Simulation summary

rhodium adatom on aluminum (100) by RPBE (remark: the same calculation in r2SCAN+rVV10 missed its lab check on barriers; the adatom is metastable, as it's lower once it enters or rearranges the surface; it may sink or react before it hops; the adatom is partly embedded, or the surface buckles under it) → hopping barrier along the easiest diffusion direction 0.368 eV
single Ge atom adsorbed on clean GaN(10-10) by rev-vdW-DF2 (remark: the same calculation in r2SCAN+rVV10 missed its lab check on barriers; the adatom is metastable, as it's lower once it enters or rearranges the surface; assumes that the spin changes freely along the path) → hopping barrier along the easiest diffusion direction 0.472 eV, adatom migration barrier for hopping in the second most favourable direction 1.705 eV